First-principles data

r²SCAN run on GaRe gate electrode on ZrO2 (remark: a learned potential made the glass) finished: work function of the separated electrode = 4.368 eV, unrelaxed work of adhesion = 0.924 J/m²
r²SCAN run on Mo3Ru gate electrode on Al2O3 (remark: a learned potential made the glass) finished: work function of the separated electrode = 4.017 eV, unrelaxed work of adhesion = 2.368 J/m²
r²SCAN run on crystalline Zr3WN4 on amorphous ZrO2 with 2 O/nm² between them (remark: a learned potential made the glass) finished: work function of the separated electrode = 4.823 eV, unrelaxed work of adhesion = 4.196 J/m²
r²SCAN run on crystalline MoNi on amorphous HfO2 with 4.5 O/nm² between them (remark: a learned potential made the glass) finished: work function of the separated electrode = 5.203 eV, unrelaxed work of adhesion = 2.833 J/m²
r²SCAN run on Ni3Cr on amorphous ZrO2 (remark: a learned potential made the glass) finished: work function of the separated electrode = 4.343 eV, unrelaxed work of adhesion = 2.069 J/m²
r²SCAN run on largely disordered La3Pt gate electrode on ZrO2, with 2 interfacial O atoms per nm² (remark: a learned potential made the glass) finished: work function of the separated electrode = 2.727 eV, unrelaxed work of adhesion = 4.656 J/m²
r²SCAN run on crystalline Ti3MoN4 gate electrode on Al2O3 (remark: a learned potential made the glass) finished: work function of the separated electrode = 3.023 eV, unrelaxed work of adhesion = 1.310 J/m²
r²SCAN run on crystalline MoTiN2 gate electrode on ZrO2, with 4.5 interfacial O atoms per nm² (remark: a learned potential made the glass) finished: work function of the separated electrode = 6.008 eV
r²SCAN run on largely disordered MgV gate electrode on HfO2 (remark: a learned potential made the glass) finished: work function of the separated electrode = 3.513 eV, unrelaxed work of adhesion = 2.627 J/m²
r²SCAN run on crystalline Ni3Ta gate electrode on HfO2, with 4.5 interfacial O atoms per nm² (remark: a learned potential made the glass) finished: work function of the separated electrode = 5.218 eV, unrelaxed work of adhesion = 3.686 J/m²
r²SCAN run on crystalline HfTiN2 gate electrode on HfO2, with 4.5 interfacial O atoms per nm² (remark: a learned potential made the glass) finished: work function of the separated electrode = 5.732 eV
r²SCAN run on crystalline Nb3Ru gate electrode on HfO2 (remark: a learned potential made the glass) finished: work function of the separated electrode = 4.391 eV, unrelaxed work of adhesion = 3.001 J/m²
r²SCAN run on Ti3Ru gate electrode on Al2O3 (remark: a learned potential made the glass) finished: work function of the separated electrode = 3.549 eV, unrelaxed work of adhesion = 3.795 J/m²
r²SCAN run on Zr3Al gate electrode on HfSiO4 (remark: a learned potential made the glass) finished: work function of the separated electrode = 3.311 eV, unrelaxed work of adhesion = 2.330 J/m²
r²SCAN run on Mo3Os gate electrode on Al2O3 (remark: a learned potential made the glass) finished: work function of the separated electrode = 4.045 eV, unrelaxed work of adhesion = 2.273 J/m²
r²SCAN run on crystalline Al3Ti gate electrode on Al2O3 (remark: a learned potential made the glass) finished: work function of the separated electrode = 3.984 eV, unrelaxed work of adhesion = 1.690 J/m²
r²SCAN run on crystalline Ti3AlC4 on amorphous ZrO2 with 4.5 O/nm² between them (remark: a learned potential made the glass) finished: work function of the separated electrode = 5.125 eV
r²SCAN run on Nb3Ti on amorphous HfO2 (remark: a learned potential made the glass) finished: work function of the separated electrode = 3.839 eV, unrelaxed work of adhesion = 3.412 J/m²
r²SCAN run on crystalline Mo3NbN4 gate electrode on ZrO2, with 4.5 interfacial O atoms per nm² (remark: a learned potential made the glass) finished: work function of the separated electrode = 5.944 eV
r²SCAN run on crystalline NbN on amorphous HfSiO4 with 2 O/nm² between them (remark: a learned potential made the glass) finished: work function of the separated electrode = 4.785 eV, unrelaxed work of adhesion = 2.466 J/m²
r²SCAN run on crystalline TiWC2 gate electrode on HfSiO4, with 4.5 interfacial O atoms per nm² (remark: a learned potential made the glass) finished: work function of the separated electrode = 5.001 eV
r²SCAN run on crystalline IrTa on amorphous Al2O3 with 4.5 O/nm² between them (remark: a learned potential made the glass) finished: work function of the separated electrode = 5.403 eV, unrelaxed work of adhesion = 3.101 J/m²
r²SCAN run on crystalline Pt3Ag gate electrode on ZrO2, with 7 interfacial O atoms per nm² (remark: a learned potential made the glass) finished: work function of the separated electrode = 6.003 eV, unrelaxed work of adhesion = 1.755 J/m²
r²SCAN run on SrTi gate electrode on Al2O3 (remark: a learned potential made the glass) finished: work function of the separated electrode = 2.590 eV, unrelaxed work of adhesion = 2.537 J/m²
r²SCAN run on crystalline Zr3ScC4 gate electrode on HfO2 (remark: a learned potential made the glass) finished: work function of the separated electrode = 4.451 eV, unrelaxed work of adhesion = 3.505 J/m²
r²SCAN run on largely disordered La3Os gate electrode on HfSiO4 (remark: a learned potential made the glass) finished: work function of the separated electrode = 2.640 eV, unrelaxed work of adhesion = 3.121 J/m²
r²SCAN run on crystalline AlNi on amorphous Al2O3 (remark: a learned potential made the glass) finished: work function of the separated electrode = 4.360 eV, unrelaxed work of adhesion = 2.376 J/m²
r²SCAN run on largely disordered Zr3Ir gate electrode on Al2O3, with 2 interfacial O atoms per nm² (remark: a learned potential made the glass) finished: work function of the separated electrode = 3.506 eV, unrelaxed work of adhesion = 3.332 J/m²
r²SCAN run on crystalline MoTiN2 gate electrode on Al2O3, with 2 interfacial O atoms per nm² (remark: a learned potential made the glass) finished: work function of the separated electrode = 4.577 eV, unrelaxed work of adhesion = 2.522 J/m²
r²SCAN run on crystalline CuRe gate electrode on Al2O3, with 2 interfacial O atoms per nm² (remark: a learned potential made the glass) finished: work function of the separated electrode = 5.337 eV, unrelaxed work of adhesion = 1.834 J/m²
r²SCAN run on crystalline Nb3MoN4 gate electrode on ZrO2, with 7 interfacial O atoms per nm² (remark: a learned potential made the glass) finished: work function of the separated electrode = 6.702 eV
r²SCAN run on crystalline MoTi gate electrode on ZrO2 (remark: a learned potential made the glass) finished: work function of the separated electrode = 4.311 eV, unrelaxed work of adhesion = 3.755 J/m²